Calculated properties

crystal  symmetry  method  result  measured
Rb2Mo3O10  C2/c  r2SCAN  volumetric mass density 3.88 g/cm3; energy relative to competing phases -6 meV atom⁻¹; E_coh 5.33 eV per atom  -
MgB2C2  Cmce, #64  r2SCAN  volumetric mass density 2.44 g/cm3; energy relative to competing phases -117 meV atom⁻¹; E_coh 6.09 eV per atom  -
VSnO4  I4_1md, #109  r2SCAN+U  volumetric mass density 5.90 g/cm3; energy relative to competing phases 40 meV atom⁻¹  -
PbRh2Sc  Fm-3m, #225  r2SCAN  volumetric mass density 11.07 g/cm3; energy relative to competing phases 32 meV atom⁻¹; E_coh 5.08 eV per atom; density of states at the Fermi energy 0.47 per eV per atom  -
L12 Ni3Ge  -  r2SCAN  volumetric mass density 9.37 g/cm3; energy relative to competing phases -37 meV atom⁻¹; E_coh 4.70 eV per atom; density of states at the Fermi energy 0.53 per eV per atom  -
cadmium thiogallate (CdGa2S4)  -  r2SCAN+rVV10  volumetric mass density 4.03 g/cm3; energy relative to competing phases -30 meV atom⁻¹; E_coh 3.66 eV per atom  density 4.03 g/cm³ (defect chalcopyrite)
Ti3SbN  Imma, #74  r2SCAN  volumetric mass density 6.33 g/cm3; energy relative to competing phases 65 meV atom⁻¹; E_coh 5.34 eV per atom; density of states at the Fermi energy 0.47 per eV per atom  -
CaGeB2O6  R-3, #148  r2SCAN  volumetric mass density 3.82 g/cm3; energy relative to competing phases -1 meV atom⁻¹; E_coh 6.11 eV per atom  -